a-In-Ga-O (cation ratio In:Ga = 1:5), O atom (bonded to 1 In and 2 Ga; 3.33 Å from the defect) at interstitial H (charge +1; as a hydroxyl; nearest metals Ga at 2.3 Å, In at 2.6 Å, Ga at 2.7 Å, In at 2.9 Å and In at 2.9 Å); LAK on r2SCAN geometries (remark: such values missed their lab check; a learned potential made the glass; the sign means little, as η is near 1); quadrupole coupling C_Q of ¹⁷O 4.94 MHz
Si(100)-(2×1), with one NH2 and one H on each dimer, and every NH2 on the same side of the row, Cl atom (bonded to Ta; one of 5 alike) of intact adsorbed TaCl5, coverage 0.85 per nm²; r2SCAN ΔSCF on r2SCAN+rVV10 geometries (remark: its lab check passed, but had no case like this; less sure, as electrons probably drifted into a level that the hole pulls down); core-level Cl 2p3/2 binding energy (from the vacuum level of the adsorbate-free surface, calibrated to one measured line) 203.40 eV
pristine (-111) facet of m-ZrO2, C atom (in C4H10N; bonded to 2 H, N and C; one of 2 alike) of reacted Ta(NtBu)(NEt2)3 (split into C12H29N3Ta (on O and Zr) and C4H10N (on Zr)), coverage 0.56 per nm²; r2SCAN+rVV10 (remark: other products may be lower); bond length C-H 1.10 Å; bond length C-N 1.47 Å; bond length C-C 1.52 Å; height above the adsorbate-free surface's top heavy atom 1.5 Å
amorphous Ga-Zn oxide (Ga:Zn = 5:1), Ga atom (bonded to 4 O; 3.83 Å from the defect) at an O vacancy with one H 2.2 Å away (charge -1; as H on metal; the missing O was bonded to 2 Ga and 1 Zn; the metals nearest to the vacant site are Ga at 1.6 Å, Ga at 1.7 Å, Zn at 2.4 Å, Ga at 3.0 Å and Ga at 3.1 Å); DFT (r2SCAN) (remark: not checked against measurements; a learned potential made the glass; metals trap two of the electrons; without the cell's charged background, about 0.2 eV higher per unit of positive charge; with the core hole its sign may differ); initial-state Ga 1s binding-energy shift (relative to its element's mean in the defect-free film) -0.09 eV; initial-state Ga 1s binding-energy shift (relative to the same atom without the defect) -0.26 eV
beta-silicon nitride, potassium incorporated on the silicon sublattice; hybrid DFT (HSE06); distance from the K atom to its nearest neighbour, N (charge +1) 2.51 Å; displacement of the K atom from the lattice site (charge +1) 2.40 Å; distance from the K atom to its nearest neighbour, N (charge 0) 2.50 Å; displacement of the K atom from the lattice site (charge 0) 2.37 Å; distance from the K atom to its nearest neighbour, N (charge -1) 2.45 Å; displacement of the K atom from the lattice site (charge -1) 2.39 Å
W diffusion along the Σ3 (110) twist grain boundary in bcc Mo; DFT (r2SCAN) (remark: this method missed its lab check); migration barrier of the pair of substitutional W and a vacancy on Mo sites (along [1-12]) 1.41 eV; migration barrier of the pair of substitutional W and a vacancy on Mo sites (along [1-1-1]) 1.19 eV
RuAl (space group Pm-3m), C-N pair (interstitial C and interstitial N), CsCl type structure, 108-site supercell, 4.21 Å apart, sharing 1 host neighbour, C beside 2 Al and 4 Ru, N beside 2 Al and 4 Ru; DFT (r2SCAN) (remark: not checked against measurements); binding energy (positive if they attract) 0.000 eV
SiO2(101) (α-cristobalite, 4.9 single silanols/nm²), band of the symmetric C-H stretch of CH3 bonded to Si (3 modes per cell) at the reacting site before the step O-SiMe3* + Si2Cl6 → O-Si(SiCl3)Cl2* + SiMe3Cl (earlier: SiMe3(NMe2) binds at O-H and loses NMe2 as HNMe2; SiCl3 = trichlorosilyl), 1.6 nm² cell; rev-vdW-DF2 (remark: not checked against measurements); infrared intensity (per cell, field normal to the surface) 2.5 km/mol
H2O2-induced Si–Ge bond oxidation with F⁻ participation in aqueous medium for a cluster mimicking SiGe (Si(OH)3-GeH3), 3 further explicit waters, etchant at 1 mol/L, its parts already together, an alternative to the lowest path found, multistep oxidation; LC-ωPBE-D3(BJ)/SMD//B3LYP-D4 (remark: this method missed its lab check; ωB97M-V's barriers for Ge and SiGe are far above those from measured etch rates); Gibbs energy barrier at 25 °C (largest rise from the reactants or any minimum reached first) 89.2 kJ/mol
gaseous Ti(N(CH3)2)2Cl; ωB97M-V//ωB97X-D3(BJ); ground-state spin multiplicity 2
Ti2AlC (space group P63/mmc), Y on Ti's site; DFT (r2SCAN); Bader charge of Y 1.57 e; magnetic moment of Y 0 μB; relaxation volume 13.4 Å³; shortest Y-C distance 2.40 Å; shortest Y-Al distance 2.97 Å
a-In-Zn-O (cation ratio In:Zn = 1:1), In atom (bonded to 6 O at 2.10 to 2.35 Å), defect-free, quenched sample 6; r2SCAN with semicore states (remark: such values missed their lab check, which had only other elements; a learned potential made the glass); quadrupole coupling C_Q of ¹¹⁵In 249 MHz
interstitial Ni in amorphous Y2Si2O7, charge +1, mean over cells' lowest sites; DFT (r2SCAN) (remark: this method missed its lab check; a learned potential made the glass); distance from Ni to its nearest atom 1.98 Å
the reactant complex of the gas-phase ligand exchange TaH3F2 + BH3 → TaH4F + BH2F, singlet; ωB97X-D3(BJ); H-B Mayer bond order (additional bond between the two reactants) 0.61; total Hirshfeld charge on the first reactant's atoms 0.07 e
HZO (space group Pc), aluminum-nitrogen pair (Al_Zr–N_O), polar orthorhombic phase, Hf and Zr in alternate (001) planes, charge +1, spin 1/2, on the O site with 1 Hf and 2 Zr at a mean 2.11 Å, about C1 symmetry, nucleus: N with 1 O at 1.41 Å, 1 Al at 1.93 Å and 1 Hf at 2.34 Å, part of the defect and with the most spin; r2SCAN on HSE06 geometries; quadrupole coupling eQVzz/h of ¹⁴N -6.74 MHz; net spin on the atom (in its Voronoi cell) 0.802 electrons
a-Si2N2O slab carrying 1.7 NH2, 3.4 OH and 3.4 NH per nm² of surface, etch step (*N)(*O)2Si(NH2) + HCl(g) → (*N)(*O)2SiCl + NH3(g) (HCl replacing NH2), at the Si that starts bonded to O at 1.63, O at 1.64, N at 1.71 and N at 1.72 Å, whose 1.71 Å bond breaks, 1.18 nm² cell; r2SCAN+rVV10 (remark: one patch of a glass that a learned potential made; one site of one small amorphous model; the saddle covers only a later part of the step; the surface is metastable, as it has a lower form); change in the cell's outward dipole (at the transition state, from the surface before the step) -0.01 e Å; Hirshfeld charge of the reacting Si atom (at the transition state) 0.51 e; Hirshfeld charge of the reacting N atom (at the transition state) -0.15 e; Hirshfeld charge of the reacting Cl atom (at the transition state) -0.15 e; Hirshfeld charge of the reacting H atom (at the transition state) 0.14 e
pristine AlN(10-10), ordered monolayer of the carboxylic acid C7H5F9O2 (R-COOH → RCOO* + H*, R = 1H,1H,2H,2H-perfluorohexyl, H* on a surface anion), 2.16 molecules per nm², 1 per cell; rev-vdW-DF2 (remark: this kind of calculation missed its lab check; such tilts were far too large); tilt of the tails from the surface normal 80 degrees
Si (one atom) on suspended graphene with a 21.8° tilt boundary of pentagons and heptagons; rev-vdW-DF2 on r2SCAN+rVV10 geometries (remark: r2SCAN+rVV10 missed the one such barrier measured; bonds of the sheet break open; a lower site may be missing; the atom probably desorbs more easily than it passes; partly strain, at r2SCAN+rVV10's lattice constant); barrier to pass through the sheet from where it lands 3.85 eV
m-hafnium oxide, calcium-sulfur pair (Ca_Hf–S_O), charge +2, on the O site with 3 Hf at 2.04 to 2.14 Å, atom: S with 2 O at 1.65 to 1.67 Å, 4 Hf at 2.46 to 3.24 Å and 1 Ca at 2.82 Å, part of the defect; HSE06 ΔSCF on r2SCAN geometries (remark: such values missed their lab check, which had only other elements); core-level S 2p binding-energy shift (relative to S on O's site at charge 0) 5.25 eV
bare Ru(0001), band of the antisymmetric C-H stretch of CH3 bonded to C (4 modes per cell) at the reacting site before the step ZnEt* → Zn* + Et* (earlier: ZnEt2 dissociates at its bond to Et), 1.0 nm² cell; rev-vdW-DF2; mean length of the stretching bonds 1.103 Å
amorphous In-Zn oxide (In:Zn = 1:3), O atom (bonded to 4 Zn at 1.89 to 2.04 Å), defect-free, quenched sample 7; r2SCAN with semicore states (remark: such values missed their lab check; a learned potential made the glass); quadrupole coupling C_Q of ¹⁷O 3.71 MHz
a-In-Ga-O (cation ratio In:Ga = 2:1), O atom (bonded to 3 In; 2.94 Å from the defect) at an O vacancy holding one H (charge +1; as H on metal; the missing O was bonded to 2 In and 1 Ga; nearest metals Ga at 1.9 Å, In at 2.1 Å, In at 2.4 Å, Ga at 3.0 Å and In at 3.1 Å); DFT (r2SCAN) (remark: not checked against measurements; a learned potential made the glass; without the cell's charged background, about 0.2 eV higher per unit of positive charge; with the core hole its sign may differ); initial-state O 1s binding-energy shift (relative to its element's mean in the defect-free film) 0.00 eV; initial-state O 1s binding-energy shift (relative to the same atom without the defect) 0.30 eV
SiO2 on (001) silicon (model 3), added Cl atom (bonded to 1 Si at 2.03 Å; 5.5 Å into the amorphous SiO2 from the interface) at an O dangling bond (backed by one Si) with Cl in place of the O (charge 0; 5.5 Å into the amorphous SiO2 from the interface) in a stack; hybrid DFT (HSE06) (remark: one small model of the interface); intrinsic-atomic-orbital (IAO) charge of Cl (ground state) -0.31 e
Si2H6* → SiH3SiH2* + H* on NbSi2(10-12), Si-terminated, 3.9 N(CH3)2 nm⁻² precoverage, 1.53 nm² cell; r2SCAN+rVV10//rev-vdW-DF2 (remark: the same calculation in rev-vdW-DF2 missed its lab check on clean surfaces' barriers; the layer rearranges into a higher form than its reference, and a lower one may exist; an adsorbed state may be short-lived); activation barrier from the adsorbed reactant 0.00 eV